First-principles data

[r2SCANh] Ga2GeSi2As2Se2 (C2): enthalpy of formation = -0.31 eV per atom